bare Co(0001) surface, reaction Ru(acac)2(CO)2 → Ru(acac)2(CO)* + CO* (Ru(acac)2(CO)2 = bis(acetylacetonato)dicarbonylruthenium), 1.47 nm² of surface per supercell | optB88-vdW//r2SCAN+rVV10 (remark: r2SCAN+rVV10 missed its lab check on barriers; crowded by its periodic images; the adsorbed molecule has a nearly broken bond) | activation barrier (from the adsorbed state): 0.57 eV
CoSi2(111) terminating in a Si-Co-Si sandwich layer, without adsorbates, aniline adsorbed, 1.10 nm² of surface per supercell | rev-vdW-DF2//r2SCAN+rVV10 (remark: not checked against measurements) | molecular adsorption energy (negative if bound): -1.04 eV
amorphous HfO2 with 6.7 OH per nm², carrying the product of O-H* + RuCpEt(CO)2 → O-RuEt(CO)2* + CpH, reaction RuEt(CO)2* + H2 → RuH(CO)2* + C2H6, supercell area 1.19 nm², p_gas = 10 Pa | transition-state theory on HSE06-D3(BJ)//r2SCAN+rVV10 (remark: not checked against measurements; one patch of a glass that a learned potential made; the precursor's own reaction is doubtful) | log10 of the reverse rate constant in s⁻¹ (250 °C): 2.5 | log10 of the reaction probability per collision (250 °C): -5.9
clean TiN(100) surface, Mo(CO)6 adsorbed on a full inhibitor layer of bis(dimethylamino)dimethylsilane (bound by SiMe2(NMe2)2 → SiC4H12N* + C2H6N*; 1.1 per nm²), less one molecule per cell,, supercell area 1.78 nm², p_gas = 10 Pa | transition-state theory on rev-vdW-DF2//r2SCAN+rVV10 (remark: not checked against measurements; its electronic state is in doubt; with estimated vibrations) | log10 of the equilibrium fractional coverage by the intact molecule, ignoring reactions (250 °C): -2.6
bare Mo(110) surface, MoO2Cl2 adsorbed on a full inhibitor layer of (dimethylamino)dimethyl(3,3,3-trifluoropropyl)silane (bound by SiMe2(C2H4CF3)(NMe2) → SiC7H15NF3* + ½ H2; 2.0 per nm²), supercell area 1.54 nm², p_gas = 10 Pa | transition-state theory on rev-vdW-DF2//r2SCAN+rVV10 (remark: not checked against measurements; the adsorbed precursor is ionized, so this holds only at about one per cell; with estimated vibrations) | log10 of the equilibrium fractional coverage by the intact molecule, ignoring reactions (400 °C): -8.0
W(110) with a (2×1) overlayer of 0.5 ML O in threefold hollow sites, reaction [C4H9S]* + HfCl4 → Cl* + [C4H9S]HfCl3* at a full inhibitor layer of butanethiol (bound by BuSH → C4H9S* + ½ H2; 5.3 per nm²), less one molecule per cell,, supercell area 1.70 nm², p_gas = 10 Pa | transition-state theory on optB88-vdW//r2SCAN+rVV10 (remark: not checked against measurements; from a constrained structure, not a true saddle; the product can fall back, so it assumes a further step that takes 1 s; the reference layer relaxed to a lower form; the top may be a constrained point on the way into the layer; with estimated vibrations) | log10 of the net rate per site in s⁻¹, ignoring competing reactions (150 °C): -8.8 | log10 of the net rate per site in s⁻¹, ignoring competing reactions (250 °C): -7.3 | log10 of the net rate per site in s⁻¹, ignoring competing reactions (350 °C): -7.8
hydroxylated rutile SnO2(110), with 4.7 terminal OH and 4.7 bridging OH per nm², reaction O-[C3H9Si]* + MoO2Cl2 → O-MoOCl2(O[C3H9Si])* at a full inhibitor layer of (dimethylamino)trimethylsilane (bound by SiMe3(NMe2) + H* → SiC3H9* + C2H7N; 2.3 per nm²), less one molecule per cell,, 1.29 nm² cell, gas at 10 Pa | transition-state theory on rev-vdW-DF2//r2SCAN+rVV10 (remark: not checked against measurements; a structure isn't fully relaxed; from a constrained structure, not a true saddle; sensitive to the slab's thickness; with estimated vibrations) | log10 of the rate constant of the reaction from the adsorbed state in s⁻¹ (400 °C): 0.0
clean NiSi(010) (Pnma setting, b the shortest axis), reaction MoCl5 → MoCl4* + Cl* at a full inhibitor layer of butanethiol (bound by BuSH → C4H9S* + H*; 4.4 per nm²), 1.13 nm² of surface per supercell | rev-vdW-DF2//r2SCAN+rVV10 (remark: not checked against measurements; the adsorbed precursor is ionized, so this holds only at about one per cell; the slab has a lower form) | activation barrier (from the adsorbed state): 1.66 eV
NH2/NH-terminated amorphous Si3N4 (4.3 NH2/nm², 4.3 NH/nm²), reaction NH2* + APTES → C9H22NO3Si* + NH3 (APTES = (3-aminopropyl)triethoxysilane), supercell area 1.16 nm², p_gas = 10 Pa | transition-state theory on r2SCAN+rVV10 (remark: this method missed its lab check on sticking probabilities; a higher saddle may lie on the way; crowded by its periodic images; its edge-sharing tetrahedra may be unusually reactive; one patch of a glass that a learned potential made; the slab has a lower form) | log10 of the net rate per site in s⁻¹, ignoring competing reactions (150 °C): -9.0 | log10 of the net rate per site in s⁻¹, ignoring competing reactions (250 °C): -8.0 | log10 of the net rate per site in s⁻¹, ignoring competing reactions (350 °C): -7.4 | log10 of the net rate per site in s⁻¹, ignoring competing reactions (450 °C): -6.9
m-ZrO2(-111) hydroxylated with 4.5 bridging OH nm⁻², reaction O-H* + MoO2Cl2 → O-MoO2Cl* + HCl at a full inhibitor layer of (dimethylamino)trimethylsilane (bound by SiMe3(NMe2) + H* → SiC3H9* + C2H7N; 3.0 per nm²), supercell area 1.33 nm², p_gas = 10 Pa | transition-state theory on r2SCAN+rVV10 (remark: not checked against measurements; from a constrained structure, not a true saddle; the top may be a constrained point on the way into the layer; with estimated vibrations) | log10 of the net rate per site in s⁻¹, ignoring competing reactions (250 °C): -10.5 | log10 of the net rate per site in s⁻¹, ignoring competing reactions (400 °C): -8.5 | log10 of the net rate per site in s⁻¹, ignoring competing reactions (550 °C): -7.2
non-crystalline TiO2 with 4.1 surface OH groups per square nanometer, reaction Ru(acac)2(CO)2 → RuC12H14O6* (in which its C bonds to the surface's O; Ru(acac)2(CO)2 = bis(acetylacetonato)dicarbonylruthenium), 1.46 nm² of surface per supercell | r2SCAN+rVV10 (remark: this method missed its lab check on barriers; a lower, reacted state exists; one patch of a glass that a learned potential made) | activation barrier (from the adsorbed state): 1.13 eV
bare Ru(0001), reaction Ru(tmm)(CO)3 → Ru(tmm)(CO)2* + CO* (Ru(tmm)(CO)3 = tricarbonyl(trimethylenemethane)ruthenium) at a full inhibitor layer of benzenethiol (bound by PhSH → C6H5S* + ½ H2; 1.9 per nm²), less one molecule per cell,, 1.57 nm² cell | optB88-vdW//r2SCAN+rVV10 (remark: not checked against measurements; the inhibitors move aside, over an unknown barrier) | reaction energy (from the separated reactants to the adsorbed products): -3.31 eV
non-crystalline SiO2 with 4.1 surface OH groups per square nanometer, reaction [C10H22Si]H* + RuO4 → [C10H22Si]ORuO2(OH)* at a full inhibitor layer of (dimethylamino)dimethyl(octyl)silane (bound by SiMe2(nOct)(NMe2) + H* → SiC10H23* + C2H7N; 2.8 per nm²), supercell area 1.45 nm², p_gas = 10 Pa | transition-state theory on HSE06-D3(BJ)//r2SCAN+rVV10 (remark: not checked against measurements; its electronic state is in doubt; one patch of a glass that a learned potential made; the reference layer relaxed to a lower form; the slab has a lower form; with estimated vibrations) | log10 of the net rate per site in s⁻¹, ignoring competing reactions (150 °C): -3.9 | log10 of the net rate per site in s⁻¹, ignoring competing reactions (250 °C): -3.0 | log10 of the net rate per site in s⁻¹, ignoring competing reactions (350 °C): -2.3
non-crystalline Al2O3 with 7.2 surface OH groups per square nanometer, reaction O-H* + MoO2(acac)2 → O-MoO2(acac)* + Hacac (MoO2(acac)2 = bis(acetylacetonato)dioxomolybdenum) at a full inhibitor layer of aniline (bound by aniline + OH* → C6H6N* + H2O; 4.5 per nm²), 1.11 nm² of surface per supercell | r2SCAN+rVV10 (remark: not checked against measurements; a surface atom is drawn up, over an unknown barrier; from a constrained structure, not a true saddle; one patch of a glass that a learned potential made; the slab has a lower form) | transition-state energy (relative to the separated reactants): 4.25 eV
Cl-covered Si0.5Ge0.5(100)-(2×1) in which both atoms of every dimer carry one Cl each, reaction SiCl4 → SiCl3* + Cl* (opening one of the surface's Si-Ge bonds), supercell area 1.22 nm², p_gas = 10 Pa | transition-state theory on HSE06-D3(BJ)//r2SCAN+rVV10 (remark: r2SCAN+rVV10 missed its lab check on sticking probabilities; one random arrangement of the alloy; the product can fall back, so it assumes a further step that takes 1 s) | log10 of the net rate per site in s⁻¹, ignoring competing reactions (150 °C): -33.2 | log10 of the net rate per site in s⁻¹, ignoring competing reactions (250 °C): -26.7 | log10 of the net rate per site in s⁻¹, ignoring competing reactions (350 °C): -23.2 | log10 of the net rate per site in s⁻¹, ignoring competing reactions (450 °C): -21.7
hydroxylated wurtzite ZnO(0001), with 5.6 bridging OH per nm², reaction Hf(NMe2)4 → Hf(NMe2)3* + NMe2* (Hf(NMe2)4 = tetrakis(dimethylamido)hafnium) at a full inhibitor layer of aniline (bound by aniline + OH* → C6H6N* + H2O; 4.9 per nm²), 1.44 nm² cell | HSE06-D3(BJ)//r2SCAN+rVV10 (remark: not checked against measurements; from a constrained structure, not a true saddle; the polar slab has an unscreened field) | transition-state energy (relative to the separated reactants): 7.37 eV | activation barrier (from the adsorbed state): 8.08 eV | shift of the transition-state energy by the inhibitor (inhibited less uninhibited surface, each at its best site): 10.44 eV
amorphous WO3, OH coverage 4.1 nm⁻² (native WOx model), reaction O-H* + MoO2Cl2 → O-MoO2Cl* + HCl at a full inhibitor layer of trimethoxy(propyl)silane (bound by Si(nPr)(OMe)3 + H* → SiC5H13O2* + CH4O; 2.0 per nm²), supercell area 1.46 nm², p_gas = 10 Pa | transition-state theory on optB88-vdW//r2SCAN+rVV10 (remark: not checked against measurements; a product has no bond to the surface, and might desorb; a surface atom is drawn up, over an unknown barrier; from a constrained structure, not a true saddle; one patch of a glass that a learned potential made; with estimated vibrations) | log10 of the reverse rate constant in s⁻¹ (400 °C): 9.7
distorted cubic TaN(100), bare, reaction Ru(C6H6)(chd) → C12H13Ru* + H* (by C-H scission, on the surface's metal atoms; Ru(C6H6)(chd) = (benzene)(1,3-cyclohexadiene)ruthenium), supercell area 1.54 nm², p_gas = 10 Pa | transition-state theory on rev-vdW-DF2//r2SCAN+rVV10 (remark: this method missed its lab check on sticking probabilities; a higher saddle may lie on the way; a lower path may exist; a structure isn't fully relaxed; its electronic state is in doubt; the ideal slab's distortion is peculiar to this cell) | log10 of the reverse rate constant in s⁻¹ (250 °C): 7.2 | log10 of the reaction probability per collision (250 °C): 0.0
bare Pt(111) surface, reaction MoO2Cl2 → MoO2Cl* + Cl* at a full inhibitor layer of butylphosphonic acid (bound by BuPO3H2 → PC4H10O3* + ½ H2; 4.8 per nm²), less one molecule per cell,, supercell area 1.67 nm², p_gas = 10 Pa | transition-state theory on optB88-vdW//r2SCAN+rVV10 (remark: not checked against measurements; an unconfirmed saddle; the reference layer relaxed to a lower form; with estimated vibrations) | Arrhenius activation energy of the reaction from the adsorbed state (400 °C): 0.90 eV | log10 of the rate constant of the reaction from the adsorbed state in s⁻¹ (400 °C): 6.5 | log10 of the reverse rate constant in s⁻¹ (400 °C): 10.7 | log10 of the forward rate per site in s⁻¹, ignoring the reverse reaction (400 °C): 4.2
bare Cu(111) surface, H2O adsorbed on a full inhibitor layer of butanoic acid (bound by nPrCOOH → C4H7O2* + ½ H2; 6.1 per nm²), 1.48 nm² of surface per supercell | RPBE//r2SCAN+rVV10 (remark: r2SCAN+rVV10 missed its lab check on layers' densities and losses; includes a rearrangement of the surface) | molecular adsorption energy (negative if bound): 0.28 eV
a-Si2N2O with mixed termination (1.7 NH2 + 3.4 OH + 3.4 NH per nm²), reaction O-[C3H9Si]* + Hf(NMe2)4 → O-Hf(NMe2)3* + [C3H9Si]NMe2 (Hf(NMe2)4 = tetrakis(dimethylamido)hafnium) at a full inhibitor layer of (dimethylamino)trimethylsilane (bound by SiMe3(NMe2) + H* → SiC3H9* + C2H7N; 2.5 per nm²), 1.18 nm² of surface per supercell | HSE06-D3(BJ)//r2SCAN+rVV10 (remark: not checked against measurements; an unconfirmed saddle; its edge-sharing tetrahedra may be unusually reactive; one patch of a glass that a learned potential made; the slab has a lower form) | transition-state energy (relative to the separated reactants): 1.98 eV | activation barrier (from the adsorbed state): 2.69 eV
(NH2 + H)/Si(100)-(2×1) (1 NH2 and 1 H per dimer, all NH2 on the same side of the row), reaction N-H* + HfCp(NMe2)3 → N-Hf(NMe2)3* + CpH (HfCp(NMe2)3 = (cyclopentadienyl)tris(dimethylamido)hafnium), supercell area 1.18 nm², p_gas = 10 Pa | transition-state theory on optB88-vdW//r2SCAN+rVV10 (remark: r2SCAN+rVV10 missed its lab check on sticking probabilities; a higher saddle may lie on the way; crowded by its periodic images; with estimated vibrations) | log10 of the rate constant of the reaction from the adsorbed state in s⁻¹ (250 °C): -2.5
native cobalt oxide, modelled as wurtzite CoO(0001) with 5.7 bridging OH/nm², reaction O-[C6H11]* + Hf(NMe2)4 → O-Hf(NMe2)3* + [C6H11]NMe2* (Hf(NMe2)4 = tetrakis(dimethylamido)hafnium) at a full inhibitor layer of 3-hexyne (bound by hexyne + H* → C6H11*; 2.8 per nm²), less one molecule per cell,, supercell area 1.40 nm², p_gas = 10 Pa | transition-state theory on optB88-vdW//r2SCAN+rVV10 (remark: not checked against measurements; an unconfirmed saddle; the product can fall back, so it assumes a further step that takes 1 s; this method nearly closes the oxide's gap; with estimated vibrations) | log10 of the net rate per site in s⁻¹, ignoring competing reactions (150 °C): -12.6 | log10 of the net rate per site in s⁻¹, ignoring competing reactions (250 °C): -13.2 | log10 of the net rate per site in s⁻¹, ignoring competing reactions (350 °C): -14.4
amorphous MoO3 with 4.1 OH/nm² (model of the native oxide on Mo), reaction Ru(tmm)(CO)3 → Ru(tmm)(CO)2* + CO (Ru(tmm)(CO)3 = tricarbonyl(trimethylenemethane)ruthenium) at a full inhibitor layer of pyridine (bound by pyridine → C5H4N* + H*; 2.0 per nm²), 1.46 nm² of surface per supercell | r2SCAN+rVV10 (remark: not checked against measurements; its electronic state is in doubt; one patch of a glass that a learned potential made) | transition-state energy (relative to the separated reactants): 0.91 eV | shift of the transition-state energy by the inhibitor (inhibited less uninhibited surface, each at its best site): 0.12 eV | reaction energy (from the separated reactants to the separated products): 0.97 eV
AlN(0001) terminated by 75% Al-NH2 and 25% Al-NH3, following the surface step N-H(s) + MoOCl4 → N-MoOCl3(s) + HCl, reaction MoOCl3* + H2 → MoHCl3(OH)*, supercell area 1.00 nm², p_gas = 10 Pa | transition-state theory on ωB97M-V//r2SCAN+rVV10 (remark: not checked against measurements; the polar slab has an unscreened field; the precursor's own reaction is doubtful; the product can fall back, so it assumes a further step that takes 1 s; with estimated vibrations) | log10 of the net rate per site in s⁻¹, ignoring competing reactions (150 °C): -22.0 | log10 of the net rate per site in s⁻¹, ignoring competing reactions (250 °C): -17.2 | log10 of the net rate per site in s⁻¹, ignoring competing reactions (350 °C): -14.2 | log10 of the net rate per site in s⁻¹, ignoring competing reactions (450 °C): -13.4
Cu2O(100) with 5.6 bridging OH per nm² (a model of copper's native oxide), carrying the product of O-H* + Ru(EtCp)(dmpd) → O-Ru(EtCp)* + Hdmpd, reaction Ru(EtCp)* + H2 → RuH* + EtCpH, supercell area 1.43 nm², p_gas = 10 Pa | transition-state theory on rev-vdW-DF2//r2SCAN+rVV10 (remark: not checked against measurements; the precursor's own reaction is doubtful) | Arrhenius activation energy of desorption of the gaseous product (250 °C): 2.54 eV | log10 of the rate constant of desorption of the gaseous product in s⁻¹ (250 °C): -4.6
Ge(100)-(2×1):H with one H per dimer atom, MoO2Cl2 adsorbed, 1.28 nm² of surface per supercell | r2SCAN+rVV10 | change in the cell's dipole moment on adsorption (positive if its positive end points outward): -0.07 e Å | zero-point correction to the adsorption energy: 0.01 eV | harmonic entropy of adsorption (250 °C, 1 bar): -162 J/(mol K)